First-principles data

Q: What does GW (G₀W₀@r2SCAN) give for PdBrCl in P3m1?
A: The calculated band gap is 2.25 eV.

Q: What does hybrid DFT (HSE06) give for SbNS2F6 in C2/m?
A: The calculated least direct gap is 3.49 eV.

Task: estimate the DFT (r2SCAN) result for monoclinic IrTeI in C2/m, no. 12.
Answer: electron effective mass 0.41 electron masses

Q: What does r2SCAN+D4 give for rhombohedral NH₃OF₄ in R3, no. 146?
A: The density is 1.54 g/cm³ and the energy above competing phases is 2 meV/atom.